low-density amorphous InGaZnO4 (5.24 g/cm³), Zn atom (neighbours O at 1.82, 1.94 and 1.97 Å; nearest metal Ga at 2.67 Å; 1.77 Å from the defect) at an O vacancy (charge +2; the missing O was bonded to 1 Ga and 3 Zn; nearest metals Zn at 1.8 Å, Ga at 2.0 Å, Zn at 2.8 Å, Zn at 2.8 Å and In at 3.5 Å) by HSE06 ΔSCF on r2SCAN geometries (remark: not checked against measurements; a learned potential made the glass; includes a lasting rearrangement of the glass; without the cell's charged background, about 0.2 eV higher per unit of positive charge) -> Zn 2p core-level binding energy shift relative to the Zn average in the defect-free film 0.68 eV